Q: What does r2SCAN molecular dynamics give for one impact of a neutral 25 eV Ar atom on rearranged form of amorphous Al2O3 with F (incident along the normal, aimed at a point 0.1 Å from the highest atom, which is F, on a line that passes 0.07 Å from F 1.3 Å above the top and 0.98 Å from Al at the top, slab at 0 K, depths below the host's highest atom, negative above it) (remark: one trajectory, not a mean; a learned potential made the glass)?
A: The depth of the incident particle at 1.2 fs is -4.54 Å, the depth of the incident particle at 7.1 fs is -3.89 Å, the depth of the incident particle at 13 fs is -3.25 Å, the depth of the incident particle at 20.5 fs is -2.58 Å, the depth of the incident particle at 39.8 fs is -1.94 Å and the depth of the incident particle at 67 fs is -1.32 Å.

Q: What does ωB97X-D3(BJ) give for the product complex of the gas-phase protolysis MnCp2 + CH3C(O)OH → Mn(CH3C(O)O)Cp + CpH (sextet)?
A: The total Hirshfeld charge of the reactant 1 fragment is 0.27 e and the α minus β electron population on the first reactant's atoms is 4.86.

Q: What does r2SCAN on r2SCAN+rVV10 geometries give for intact adsorbed SiH2(NHtBu)2 on H_fcc/Ru(0001) at θ_H = 1 (coverage 0.63 per nm²) (remark: at best metastable, as a reacted form is lower)?
A: The surface work function in the presence of the adsorbate is 4.19 eV.

Q: What does B2GP-PLYP-D3(BJ)//ωB97X-D3(BJ) give for gaseous MgCp(NHtBu) (name: (tert-butylamido)(cyclopentadienyl)magnesium) (remark: not checked against measurements)?
A: The ionisation energy (vertical) is 7.41 eV and the AIE is 7.17 eV.

Task: estimate the HSE06 ΔSCF on r2SCAN+rVV10 geometries result for an O atom (in C6H13O3V; bonded to C and V) of the adsorbed product of the step O-VO(OiPr)2* + H → O-VO(OiPr)(OCMe2)* + H2 (earlier: VO(OiPr)3 binds at O-H and loses OiPr as iPrOH) on SiO2(101) (α-cristobalite, single SiOH: 4.9 nm⁻²) (coverage 0.61 per nm²) (remark: not checked against measurements; the product may have lower forms; less sure, as electrons probably drifted into a level that the hole pulls down).
Answer: core-level O 1s binding-energy shift (relative to O bonded to C and V in gaseous VO(OiPr)3) 1.77 eV

Q: What does HISS give for an O vacancy with added 2 F near the interface of orthorhombic HfO2(100) on amorphous SiO2 (0.3 Å into the orthorhombic HfO2 from interface 1) (remark: one site in one model; a metastable level in HSE06; the same calculation in HSE06 missed its lab check)?
A: The E(+1/0) − Ev, orthorhombic HfO2 is 1.70 eV.

Task: estimate the DFT-r2SCAN result for an O vacancy with one H 3.9 Å away (charge 0; as H on metal; the missing O was bonded to 2 Ga and 1 Zn; the metals nearest to the vacant site are Zn at 1.4 Å, Ga at 1.9 Å, Ga at 2.3 Å, Zn at 3.1 Å and Zn at 3.7 Å) in amorphous multicomponent oxide with In, Ga and Zn cations in a mole ratio of 1:3:2 (remark: not checked against measurements; a learned potential made the glass; this form is never the stable one in HSE06).
Answer: standard deviation of the full EPR spectrum due to In, Ga and H hyperfine splittings 53.6 mT, second-moment width √M2 of the full In, Ga and H ESR hyperfine envelope omitting the nucleus with the largest share of M2 4.1 mT and spin PR (fraction of the ~170-atom supercell) 0.044

Q: What does r2SCAN+rVV10 give for a C atom (bonded to 3 C and Ru; one of 2 alike) of intact adsorbed Ru(EtCp)2 on monoclinic ZrO2(-111) hydroxylated to 4.5 bridged OH groups/nm² (coverage 0.75 per nm²)?
A: The minimum C–C bond length is 1.43 Å, the length of the longest carbon–carbon bond is 1.50 Å, the d(C–Ru) is 2.18 Å and the vertical position with respect to the top non-H surface atom prior to adsorption is 4.3 Å.

Task: estimate the DFT-r2SCAN result for the scandium-hydrogen pair (Sc(Al)–H(i)) in w-aluminum nitride (in its lowest form at each charge) (remark: not checked against measurements).
Answer: lowest eigenvalue of the elastic dipole tensor in charge state +1, with the Fermi level at the VBM (positive for lattice expansion) 9.2 eV, intermediate principal component of the defect elastic dipole in charge state +1, Fermi energy at the valence-band maximum, positive for a defect that expands the host 10.4 eV and most positive principal value of the elastic dipole tensor for charge state +1, Fermi level pinned at the VBM (positive for an expansive defect) 15.1 eV

Task: estimate the r2SCAN+rVV10 result for W(NtBu)2(NMe2)2 adsorbed on 4H-SiC(0001), with one H on each top Si atom (coverage 0.64 per nm², intact) (remark: not checked against measurements).
Answer: energy of adsorption, negative when adsorption is favorable -0.63 eV

Q: What does r2SCAN with semicore states give for an In atom (bonded to 6 O at 2.12 to 2.61 Å) in amorphous multicomponent oxide with In, Ga and Zn cations in a mole ratio of 1:2:1 (defect-free, quenched sample 7) (remark: such values missed their lab check, which had only other elements; a learned potential made the glass)?
A: The C_Q (e²qQ/h) of ¹¹⁵In is 353 MHz.

Task: estimate the DFT-HSE06 result for a Si dangling bond (backed by three Si) with added SH near the HfO2/Si(001) interface (0.7 Å into the Si from interface 2, the lower (001) face of Si against HfO2) (remark: one site in one model; shallow levels aren't counted; a lower structure may be missing; the passivant also bonds to other atoms; a nearby site is lower; a lower state of another sort isn't counted; its depth differs with its charge).
Answer: thermodynamically stable charge state across the entire band gap of Si 0.00 e

Q: What does DFT-r2SCAN give for Si on As's site next to Zn on Ga's site in zinc-blende GaAs (F-43m) (charge 0, atom: Si with 3 Ga at 2.38 to 2.39 Å and 1 Zn at 2.53 Å, part of the defect)?
A: The QTAIM atomic charge of Si in the ground state is -0.10 e.

Q: What does PBE0-D3(BJ)//ωB97X-D3(BJ) give for gaseous La(OAc)3 (name: tris(acetato)lanthanum) (remark: not checked against measurements)?
A: The ionisation energy (vertical) is 9.71 eV and the adiabatic ionization energy (rearranged cation) is 9.22 eV.

Q: What does HSE06+D3(BJ) give for a complex of one oxygen vacancy and 2 fluorine atoms near the interface of amorphous SiO2 on single-layer MoS2 (1.8 Å into the amorphous SiO2 from interface 1) (remark: one site in one model; not checked against measurements)?
A: The binding energy (positive if bound) relative to 2 separate atoms of interstitial F 6.9 Å into the amorphous SiO2 (Fermi level at mid-gap of monolayer MoS2) is 6.91 eV and the binding energy (positive if bound) relative to 2 separate atoms of interstitial F 6.9 Å into the amorphous SiO2 (Fermi level at the CBM of monolayer MoS2) is 4.79 eV.

Q: What does RPBE//rev-vdW-DF2 give for the reaction HCOOH* → HCO* + OH* on Rh(111) precovered with 1.9 (Cp) per nm² (1.57 nm² cell) (remark: an adsorbed state may be short-lived)?
A: The forward barrier Ea,fwd, referenced to the adsorbed reactant is 0.78 eV.

Q: What does r2SCAN with HSE06 band edges give for an iron interstitial in InAlP2 (indium aluminum phosphide) (P-4m2, tetragonal) (remark: a lower state may be missing; a charge may not be stable)?
A: The maximum stable charge state is 3 e.

Q: What does rev-vdW-DF2//r2SCAN+rVV10 give for the etch reaction CuCl(s) + dmpe(g) → CuCl(dmpe)(g) (dmpe = 1,2-bis(dimethylphosphino)ethane) of crystalline CuCl (F-43m) (remark: only r2SCAN+rVV10 has a lab check's verdict)?
A: The energy change of the overall reaction per etched atom is -0.45 eV.

Q: What does DFT-HSE06 give for the boron-scandium pair (B(Mg)–Sc(Mg)) in rock-salt magnesia (charge +1, spin 1/2, about Cs symmetry, nucleus: O with 5 Mg at 1.97 to 2.05 Å, 2.77 Å from the atom with the most spin)?
A: The p-orbital spin population in the atom's PAW sphere is 0.020 electrons.

Q: What does DFT-HSE06 give for N on O's site with added H near the interface of amorphous SiO2 on amorphous InGaZnO4 (1.3 Å into the amorphous SiO2 from interface 1) (remark: one site in one model; the passivant doesn't stay bonded at the defect)?
A: The total spin magnetization in charge state +1 is 1 μB and the maximum Hirshfeld spin moment on a single atom (N), charge state +1 is 0.74 μB.

Task: estimate the r2SCAN+rVV10 result for the etch step (*N)SiF3 + HF(g) → *NH + SiF4(g) (HF breaking the last Si-N back bond; once the site has reacted with 2 HF; the site also has a dative bond) on β-Si3N4(0001) with surface densities of 6.0 NH2/nm² and 6.0 NH/nm² (1.50 nm² cell) (remark: not checked against measurements; other bonds change too; the reference surface relaxed to a lower form).
Answer: initial-state adsorption energy E_ads (negative values indicate binding) -0.85 eV and net reaction energy including product desorption, relative to the separated reactants -0.61 eV

Q: What does RPBE//rev-vdW-DF2 give for the surface reaction NiCl2* → NiCl* + Cl* on nickel-terminated δ-Ni2Si(100) (axes b < a < c) precovered with 9.6 oxygen atoms/nm² (1.05 nm² cell) (remark: the layer has a lower arrangement that the search missed; the barrier may be too high, as the path starts above the reactants' lowest state; the surface itself rearranges; the layer rearranges into a higher form than its reference, and a lower one may exist; may include a further rebuilding of the surface; the saddle is mainly another motion than the bond's breaking)?
A: The transition-state energy relative to the gas-phase reactant is -1.33 eV and the transition-state destabilization relative to the clean surface, both energies referenced to the gas (positive = less stable) is 1.19 eV.

Task: estimate the harmonic transition-state theory on rev-vdW-DF2 result for N2H4(ad) → 2 NH2(ad) on Mo(321) (N(CH3)2 precoverage: 3.6 nm⁻²) (1.11 nm² cell) (remark: this method missed its lab check on clean surfaces' barriers; any barrier to entering the layer is left out).
Answer: log10(sr) at 300 °C, with sr the reactive sticking coefficient without blocking by the layer 0.0

Task: estimate the rev-vdW-DF2//r2SCAN+rVV10 result for the reaction Zr(CO)* + 4 F* → ZrF4(CO)(g) at the added Zr atom (originally bonded to 6 F) on (100) surface of β-ZrF4 with one ZrF4 unit added (1.54 nm² cell) (remark: not checked against measurements).
Answer: E_des(etch product) 1.49 eV